DFT results

We ran BEEF-vdW on Mo2Ge3 (C2/m) (remark: doubtful: it includes the strain energy of another functional's geometry) and found that its ΔHf is 0.12 eV atom⁻¹.

We ran r2SCAN on a (001)-oriented surface of NiK2Cl4 (I4/mmm, no. 139) (15.0 Å thick film) and found that its largest local spin magnetic moment μ_spin is 1.667 Bohr magnetons.

We ran r2SCAN on neutral antisite carbon on the boron sublattice (CB) in MgB2C2 (Pnnm, no. 58) (simulation box of 60 atoms) (remark: doubtful: the moment doesn't fit the electron count, so bands are partly filled on this k-mesh) and found that its total spin magnetic moment of the cell is 0.697 Bohr magnetons and its largest local spin magnetic moment μ_spin is 0.130 Bohr magnetons.

When a ruthenium-for-chromium substitution (RuCr) in Ir3Cr (Pm-3m, no. 221) (1-in-8 replacement) is calculated with r2SCAN, the average DOS within approximately ±0.4 eV of the Fermi level is 0.700 states/eV per atom, the spin polarization around the Fermi energy is 30.81 % and the largest local spin magnetic moment μ_spin is 2.497 Bohr magnetons.

When the (110) surface of Ru2PtNiAl4 (P4mm) (8.5 Å film) is calculated with HSE06, the calculated energy band gap is 0.00 eV.

When a (110)-oriented surface of CuY3 (P4/mmm, no. 123) (12.2 Å thick film) is calculated with LDA, the average DOS within approximately ±0.2 eV of the Fermi level is 1.525 states/eV per atom.

We ran HSE06 on BiSc5 (Cmmm, no. 65) and found that its average DOS within approximately ±0.2 eV of the Fermi level is 1.073 states/eV per atom.

When N2H3I3 (P21/m, no. 11) is calculated with HSE06+D3, the lattice constant a is 6.247 Å, the lattice parameter b is 7.504 Å and the c is 7.268 Å.

We ran SevenNet-l3i5 (machine-learned potential) on Nb6Al7 (R-3m) and found that its c44 is 44.76 GPa, its Γ-point frequency of the computational cell's topmost phonon branch is 577.2 cm-1, its Hill-averaged Poisson ratio is 0.337, its longitudinal wave speed cL in a polycrystal is 6.331 km/s, its transverse sound velocity vt of the polycrystalline aggregate is 3.141 km/s and its ΘD (elastic) is 411.4 K.

When a carbon-for-boron substitution (CB) in FeW2B2 (P4/mbm, no. 127) (1-in-12 replacement) is calculated with vdW-DF-cx (remark: doubtful: it includes the strain energy of another functional's geometry), the ΔE_sub is 2.00 eV.

We ran r2SCAN on a scandium-for-aluminum substitution (ScAl) in zinc aluminate spinel (Fd-3m, no. 227) (1-in-16 replacement) and found that its lattice constant a is 8.119 Å, its ⟨dNN⟩ (dopant site, 6-fold coordination) is 2.071 Å and its relative change in volume per atom is 1.503 %.

We ran rVV10 on a neutral hydrogen interstitial (H_{i}) in Pt4SSe7 (P3m1, no. 156) (simulation box of 36 atoms) and found that its average DOS within approximately ±0.4 eV of the Fermi level is 0.273 states/eV per atom.

We ran PBEsol on the (11-20) surface of BaIr (R-3m) (6.5 Å film) and found that its E_surf is 0.77 J/m².

We ran HSE06 on a (001)-oriented surface of hafnium dodecaboride (HfB12) (Fm-3m, no. 225) (3.7 Å thick film) and found that its average DOS within approximately ±0.2 eV of the Fermi level is 0.329 states/eV per atom.

We ran HSEsol on a copper-for-iron substitution (CuFe) in rhombohedral bismuth iron oxide (R3c, no. 161) (1-in-8 replacement) and found that its calculated largest gap near EF is 2.077 eV, its calculated E_LUMO − E_HOMO is 2.077 eV, its total spin magnetic moment of the cell is 3 Bohr magnetons and its largest local spin magnetic moment μ_spin is 4.036 Bohr magnetons.

When a chromium-for-platinum substitution (CrPt) in a sheet of Pt3MnO8 (1-in-9 replacement) is calculated with r2SCAN, the EA is 7.13 eV.

We ran PET-MAD-S 1.6 (machine-learned potential) on a zinc-for-indium substitution (ZnIn) (6-fold site) in In3S4 (I41/amd, no. 141) (1-in-12 replacement) (remark: doubtful) and found that its ΔE_sub is -0.82 eV.

When NaRb2P (P63/mmc, no. 194) is calculated with PBEsol, the calculated largest gap near EF is 0.308 eV and the calculated E_LUMO − E_HOMO is 0.308 eV.

We ran PET-OMat-S (machine-learned potential) on Au12ZnCu3 (Im-3m) and found that its Hill-averaged shear modulus GH is 22.45 GPa, its Young's modulus (Voigt–Reuss–Hill average) is 63.80 GPa, its Γ-point frequency of the computational cell's topmost phonon branch is 147.8 cm-1, its energy of mixing ΔE_mix (reference states: Au3Cu and Au3Zn, both in space group Pm-3m) is -1.936 meV per atom, its Hill-averaged Poisson ratio is 0.421 and its longitudinal wave speed cL in a polycrystal is 3.173 km/s.

We ran HISS on neutral antisite molybdenum on the zirconium sublattice (MoZr) in MoZrTi2C4 (R3m, no. 160) (simulation box of 32 atoms) and found that its average DOS within approximately ±0.4 eV of the Fermi level is 0.200 states/eV per atom.

We ran r2SCAN on Ga4Ni8VZr3 (Pm-3m, no. 221) and found that its ΔHf is -0.51 eV atom⁻¹.

When a (001)-oriented surface of Cd3O2Cl2 (P21/c, no. 14) (8.9 Å thick film) is calculated with SevenNet-0 (machine-learned potential), the E_surf is 0.39 J/m².

When Co3Rh3Ir3V2Ta (P-1, no. 2) is calculated with SevenNet-l3i5 (machine-learned potential), the mean atomic volume is 13.5 Å³ per atom.

We ran r2SCAN on Bi4As3 (R-3m, no. 166) (remark: doubtful) and found that its average DOS within approximately ±0.4 eV of the Fermi level is 0.509 states/eV per atom.